Simulation summary

HISS predicts that the (110) surface of Y2PdGa in P4/mmm (7.4 Å film) has a calculated energy band gap of 0.00 eV.
optB88-vdW predicts that the (001) surface plane of As2CaPd in Cmcm (4.6 Å film) has a calculated energy band gap of 0.00 eV.